Simulation summary

BiGa3 in P63/mmc, lead at the bismuth position (Pb_Bi), on 1 of 6 sublattice sites
functional: rMS-RPBEl
remark: doubtful: it includes the strain energy of another functional's geometry
substitutional energy: -0.06 eV

Pu2Rh9Ta in P-3m1
functional: WC
remark: doubtful: a missing or small moment may come from starting with too little spin, or none
DOS within ~0.4 eV of EF: 2.622 states/eV per atom

Cd3S4Se2Zn3 in P1, neutral selenium antisite on the sulfur site (Se_S) (site 1 of 2), calculated in a cell of 36 atoms
functional: DSH
calculated largest gap near EF: 2.793 eV
calculated energy separation between the highest filled and lowest empty states: 2.793 eV

AsBiCa4O in I4mm, fluorine at the oxygen position (F_O), on 1 of 5 sublattice sites
functional: optPBE-vdW
remark: doubtful: it includes the strain energy of another functional's geometry
substitutional energy: 1.11 eV

La2YPt2 in P4/mbm, neutral O interstitial, 30-atom cell
functional: DFT-r2SCAN
largest displacement of a host atom: 0.142 Å

Hf2S6Ti in P-31m, ultrathin sheet, number of layers: 2
functional: DFT (LDA)
electron affinity: 5.77 eV

Nb2O7Sr3 in I4/mmm, tantalum at the niobium position (Ta_Nb), on 1 of 4 sublattice sites
functional: DFT-HSE06
substitutional energy: -0.24 eV

Cu3Ni in I4/mmm
functional: r2SCAN-L
DOS within ~0.2 eV of EF: 0.357 states/eV per atom

Na2Li2PtO4 in Cm
functional: MACE-MPA-0 (machine-learned potential)
enthalpy of formation: -1.40 eV per atom

AuIn2Sn2Sb in R-3m, (11-20) surface, 8.1 Å film
functional: PET-OMat-S (machine-learned potential)
surface energy σ: 0.32 J m-2

N7Ti3Zr4 in P-1, bismuth at the titanium position (Bi_Ti) (site 2 of 2), on 1 of 6 sublattice sites
functional: DFT (LDA)
DOS within ~0.4 eV of EF: 0.367 states/eV per atom

MnFe2Pt2Ni in P2/m, Ag substituting for Pt, 1 in 16
functional: SOGGA11
remark: doubtful: it includes the strain energy of another functional's geometry
substitutional energy: 1.54 eV

KAuCl2 in C2/m, (100) surface, 12.2 Å film
functional: DFT-r2SCAN
ionisation energy: 6.52 eV

Fe2GeMn4Si in P-4m2
functional: DFT-r2SCAN
DOS within ~0.4 eV of EF: 0.915 states/eV per atom
DOS spin polarization near EF: -9.99 %
highest spin moment of any atom: 2.751 Bohr magnetons

CdS4Te2Zn5 in P3m1, phosphorus at the sulfur position (P_S) (site 4 of 4), on 1 of 16 sublattice sites
functional: DFT-PBEsol
substitutional energy: 1.91 eV

La5Ge2Sb in Fmmm, Pb substituting for Ge (site 2 of 2), 1 in 8
functional: r2SCAN+rVV10
DOS within ~0.4 eV of EF: 1.079 states/eV per atom

Ag2SnGeBr6 in R3, neutral H interstitial, 40-atom cell, from the pure elements
functional: optB88-vdW
remark: doubtful: it includes the strain energy of another functional's geometry
formation energy E_f: 1.27 eV

NbPd2 in I4/mmm
functional: DFT-r2SCAN
unit cell dimension a: 3.365 Å
c-axis lattice parameter: 8.425 Å
volumetric mass density: 10.64 g/cc
mean nearest-neighbour distance: 2.749 Å
shortest interatomic contact: 2.749 Å

BeCsCuS2 in Cmme, gallium at the beryllium position (Ga_Be), on 1 of 8 sublattice sites
functional: DFT-r2SCAN
substitutional energy: 2.24 eV

Ti2NbSn in Fm-3m, Al substituting for Sn, 1 in 8
functional: v2-sregTM
DOS within ~0.4 eV of EF: 0.804 states/eV per atom

IrSi2Y2(100) slab in P4/mbm, thickness t = 12.9 Å
functional: DFT-PBEsol
surface energy σ: 1.69 J m-2

LuO3Y in R-3
functional: DFT-HSE06
enthalpy of formation: -3.67 eV per atom

AlGaLi4Rh2 in P-4m2
functional: DFT-PBEsol
DOS within ~0.4 eV of EF: 0.310 states/eV per atom
ΔH_mix relative to Li2RhGa (F-43m) and Li2RhAl (F-43m): -1.044 meV per atom

O9Te4 in R-3, antimony at the tellurium position (Sb_Te) (6-fold site), on 1 of 8 sublattice sites
functional: HSE06+D3(BJ)
remark: doubtful
total spin magnetic moment of the cell: 0.250 Bohr magnetons
highest spin moment of any atom: 0.017 Bohr magnetons

Sc2CuSi3 in Fmmm, Y substituting for Sc (next to 2 Cu and 10 Si), 1 in 12
functional: DFT-r2SCAN
substitutional energy: -0.30 eV

Al4PdPt3Sr2 in P-4m2
functional: vdW-DF2
DOS within ~0.4 eV of EF: 0.497 states/eV per atom

PdS (palladium sulfide) in P63/mmc
functional: MS-PBEl
DOS within ~0.4 eV of EF: 0.554 states/eV per atom

Fe5Rh, (100)-oriented slab, ≈13 Å thick, Fe → Os substitution at the outermost Fe sites
functional: DFT-HSE06
DOS within ~0.2 eV of EF: 0.460 states/eV per atom
DOS spin polarization near EF: -12.99 %
highest spin moment of any atom: 3.157 Bohr magnetons

GaHf3N in Cmcm, neutral hydrogen interstitial (H_i), calculated in a cell of 30 atoms
functional: DFT-r2SCAN
largest displacement of a host atom: 0.044 Å

Ni2PdSc3(110) slab in P4/mmm, thickness t = 8.9 Å
functional: DFT-r2SCAN
work function φ: 3.55 eV

AgAlCd2S4 in I-42m
functional: DFT-HSE06
average volume per atom: 23.4 Å^3/atom

karrooite (MgTi2O5) in Cmcm, Cu substituting for Ti, 8.33% Cu
functional: PBEsol+DMFT
maximum PM-phase persistent d-shell moment: 0.483 Bohr magnetons
max. instantaneous d moment: 1.005 Bohr magnetons